When Y6C2Te3S (space group #12) is calculated with r2SCAN meta-GGA, the states at Fermi level with spin-orbit coupling is 0.34 per eV per atom.
When gold(III) phosphate (space group #82) is calculated with r2SCAN meta-GGA, the electrons per atom (filled shells, Au 5d) is 8.8, the band centre from the valence band top (filled shells, Au 5d) is -3.30 eV, the electrons per atom (filled shells, P 3p) is 1.0, the band centre from the valence band top (filled shells, P 3p) is -5.36 eV, the electrons per atom (filled shells, O 2p) is 5.0 and the band centre from the valence band top (filled shells, O 2p) is -3.23 eV.
When CaAgF3 (space group #62) is calculated with r2SCAN meta-GGA, the mean electron mass is 0.55 electron masses.
When Ba3Au2Zn2P4 (space group #164) is calculated with r2SCAN meta-GGA, the volume is 24.4 Å³ per atom.